compound	case	functional	remark	result
reaction Al(N(CH3)2)2(iPr-amd)* → Al(N(CH3)2)(iPr-amd)* + N(CH3)2* on Al-terminated Ni2Al3(10-11)	iPr-amd: N,N'-diisopropylacetamidinate	harmonic transition-state theory on r2SCAN+rVV10//rev-vdW-DF2	the same calculation in rev-vdW-DF2 missed its lab check on barriers	log10 of the forward rate constant in s⁻¹ (200 °C) 8.2; log10 of the forward rate constant in s⁻¹ (300 °C) 9.0; log10 of the forward rate constant in s⁻¹ (400 °C) 9.7; log10 of the backward rate constant in s⁻¹ (300 °C, per site at unit coverages) 2.7; log10 of the reaction probability per collision from the gas (300 °C) 0.0
reaction cyclo[C(CH)CCHCHCH]* → cyclo[CCCHCHCH]* + CH* on Si-terminated ZrSi2(021) (axes c < a < b)	-	harmonic transition-state theory on RPBE//rev-vdW-DF2	a much lower path may exist	log10 of the forward rate constant in s⁻¹ (200 °C) -6.8; log10 of the forward rate constant in s⁻¹ (300 °C) -3.2; log10 of the forward rate constant in s⁻¹ (400 °C) -0.7; log10 of the backward rate constant in s⁻¹ (300 °C, per site at unit coverages) -3.3
Al(N(CH3)2)2(Cp)(a) → Al(N(CH3)2)(Cp)(a) + N(CH3)2(a) on aluminum-terminated NiAl(100)	-	harmonic transition-state theory on rev-vdW-DF2	this method missed its lab check on barriers; an adsorbate's ring lies on the surface, and has nearly left its metal	log10 of the forward rate constant in s⁻¹ (200 °C) 5.0; log10 of the forward rate constant in s⁻¹ (300 °C) 6.5; log10 of the forward rate constant in s⁻¹ (400 °C) 7.5; log10 of the backward rate constant in s⁻¹ (300 °C, per site at unit coverages) 4.0
reaction SiH3Cl* → SiH2Cl* + H* on Ni-terminated δ-Ni2Si(100) (axes b < a < c) precovered with 5.7 CO per nm²	1.05 nm² surface supercell	harmonic transition-state theory on r2SCAN+rVV10//rev-vdW-DF2	the same calculation in rev-vdW-DF2 missed its lab check on clean surfaces' barriers; the layer rearranges into a higher form than its reference, and a lower one may exist; it may split as it lands	log10 of the forward rate constant in s⁻¹ (200 °C) 13.0; log10 of the forward rate constant in s⁻¹ (300 °C) 13.0; log10 of the forward rate constant in s⁻¹ (400 °C) 13.1
reaction SiH3Cl* → SiH3* + Cl* on Si-terminated IrSi(011) (axes b < a < c) precovered with 2.5 CH2CHCH2 per nm²	1.57 nm² surface supercell	harmonic transition-state theory on r2SCAN+rVV10//rev-vdW-DF2	the same calculation in rev-vdW-DF2 missed its lab check on clean surfaces' barriers; the saddle has no imaginary mode on a rigid slab; the layer rearranges into a higher form than its reference, and a lower one may exist; the saddle is mainly another motion than the bond's breaking; further bonds break past the saddle	log10 of the forward rate constant in s⁻¹ (200 °C) 4.7; log10 of the forward rate constant in s⁻¹ (300 °C) 5.9; log10 of the forward rate constant in s⁻¹ (400 °C) 6.7; log10 of the backward rate constant in s⁻¹ (300 °C, per site at unit coverages) -6.9; log10 of the reaction probability per collision from the gas (300 °C, if the layer doesn't block it) -6.8
reaction CoCp(CO)2* → CoCp(CO)* + CO* on Si-terminated CoSi2(111) precovered with 2.0 (Cp) per nm²	1.49 nm² surface supercell	harmonic transition-state theory on RPBE//rev-vdW-DF2	the layer rearranges into a higher form than its reference, and a lower one may exist; the search may have missed a lower arrangement of the layer; may be too fast, as any rise to the separated fragments isn't counted; the reactant is unbound in this method, so this means little	log10 of the forward rate constant in s⁻¹ (200 °C) 7.7; log10 of the forward rate constant in s⁻¹ (300 °C) 8.6; log10 of the forward rate constant in s⁻¹ (400 °C) 9.3
the reaction Ir(CH3C(O)CHC(CH2)O)(CO)2* → Ir(CO)2* + CH3C(O)CHC(CH2)O* on Ir(100)	-	harmonic transition-state theory on r2SCAN+rVV10//rev-vdW-DF2	the same calculation in rev-vdW-DF2 missed its lab check on barriers; no saddle was found on the path	log10 of the forward rate constant in s⁻¹ (200 °C) 7.7; log10 of the forward rate constant in s⁻¹ (300 °C) 8.8; log10 of the forward rate constant in s⁻¹ (400 °C) 9.6; log10 of the backward rate constant in s⁻¹ (300 °C, per site at unit coverages) 6.5
the reaction SiCl* + H* → HCl* + Si* on Si/Ti-terminated Ti5Si3(0001)	-	harmonic transition-state theory on RPBE//rev-vdW-DF2	the program warned about an electronic state; only an estimate, as no saddle converged	log10 of the forward rate constant in s⁻¹ (200 °C, per site at unit coverages) -9.9; log10 of the forward rate constant in s⁻¹ (300 °C, per site at unit coverages) -5.9; log10 of the forward rate constant in s⁻¹ (400 °C, per site at unit coverages) -3.1; log10 of the backward rate constant in s⁻¹ (300 °C, per site at unit coverages) 11.4
SiH2Cl2(ads) → SiHCl2(ads) + H(ads) on Si-terminated TaSi2(10-12), CH3O-precovered at 7.9 nm⁻²	1.53 nm² surface supercell	harmonic transition-state theory on rev-vdW-DF2	this method missed its lab check on clean surfaces' barriers; the surface itself rearranges; the layer rearranges into a lower form than its reference; an adsorbed state may be short-lived; it may split as it lands; the layer has a lower arrangement that the search missed; counts from the reactant's rearranged layer; the top may be too high, as its layer is in a higher form than the reactant's; the search may have missed a lower arrangement of the layer; may include a further rebuilding of the surface; the barrier may be too low, as DFT didn't follow the whole path	log10 of the forward rate constant in s⁻¹ (200 °C) 4.1; log10 of the forward rate constant in s⁻¹ (300 °C) 5.4; log10 of the forward rate constant in s⁻¹ (400 °C) 6.2
the reaction Mo(cyclo[C(CHCH3)CHCHCHCHCH])* → Mo* + cyclo[C(CHCH3)CHCHCHCHCH]* on Mo(110)	-	harmonic transition-state theory on optB88-vdW//rev-vdW-DF2	the same calculation in rev-vdW-DF2 missed its lab check on barriers; an adsorbate's ring lies on the surface, and has nearly left its metal; close to its periodic image, so may depend on the cell's size	log10 of the forward rate constant in s⁻¹ (200 °C) 8.0; log10 of the forward rate constant in s⁻¹ (300 °C) 8.9; log10 of the forward rate constant in s⁻¹ (400 °C) 9.6
reaction Ta(NH3)(Cp)* → Ta(NH2)(Cp)* + H* on N-terminated ε-TaN(10-11)	-	harmonic transition-state theory on RPBE//rev-vdW-DF2	the barrier may be far too high, as the path may not begin at the reactant's lowest pose	log10 of the forward rate constant in s⁻¹ (200 °C) 11.4; log10 of the forward rate constant in s⁻¹ (300 °C) 11.9; log10 of the forward rate constant in s⁻¹ (400 °C) 12.3; log10 of the backward rate constant in s⁻¹ (300 °C, per site at unit coverages) -4.1
the reaction SiCl4* → SiCl3* + Cl* on Si-terminated NiSi2(111) precovered with 13.0 Si per nm²	1.15 nm² cell	harmonic transition-state theory on rev-vdW-DF2	this method missed its lab check on clean surfaces' barriers; the saddle is mainly another motion than the bond's breaking	log10 of the forward rate constant in s⁻¹ (200 °C) 7.1; log10 of the forward rate constant in s⁻¹ (300 °C) 8.0; log10 of the forward rate constant in s⁻¹ (400 °C) 8.6; log10 of the reaction probability per collision from the gas (300 °C) -4.0